First-principles data

We ran Boltzmann transport at a constant relaxation time (r2SCAN's bands fitted to HSE06's, with spin-orbit coupling) on PbTe (P6₃/mmc, #194) (temperature: 600, bands: hse06) and found that its Seebeck coefficient S at 600 K and zero doping is -55 μV K⁻¹.

We ran at 0 K, r2SCAN+rVV10 on Mg₄STe₃ (Pmm2, #25) and found that its largest component of the clamped Pockels tensor is 0.96 pm/V, its clamped Pockels figure of merit n³r maximised over direction is 10.0 pm/V and its largest clamped electro-optic figure of merit n³r/ε with ε along the field is 1.39 pm/V.